DFT results

When gaseous Mo(CO)(PMe3)⁻ (anion of: carbonyl(trimethylphosphine)molybdenum) is calculated with ωB97M-V//ωB97X-D3(BJ) (remark: a ground state's spin is unsure; spin-contaminated), the spin degeneracy of the electronic ground state is 2.
We ran DFT-r2SCAN on Ag_i in ferroelectric orthorhombic ZrO2 (remark: this charge state isn't settled) and found that its net atomic charge of Ag from Bader analysis, defect charge state -3 is -0.24 e.
We ran DFT (LDA) on wz-GaN:Mg,Ti with 8.33% Mg and 8.33% Ti as percentages of all cation sites (stress-free, one quasi-random Ga40Mg4Ti4N48 cell) (remark: not checked against measurements) and found that its square of the thickness-mode electromechanical coupling factor kt is 2.9 %.
When Al(CH3CH(CH2)CH3)3Cl* → Al(CH3CH(CH2)CH3)2Cl* + CH3CH(CH2)CH3* on the Al/Ir-terminated IrAl(110) surface is calculated with harmonic transition-state theory on r2SCAN+rVV10//rev-vdW-DF2 (remark: the same calculation in rev-vdW-DF2 missed its lab check on barriers; a bond is so stretched that an adsorbate may be little more than its pieces; the path may not begin at the reactant's pose; DFT didn't follow the whole path), the log10(kf/s⁻¹) at 200 °C is 11.8, the log10(kf/s⁻¹) at 300 °C is 12.0 and the log10(kf/s⁻¹) at 400 °C is 12.1.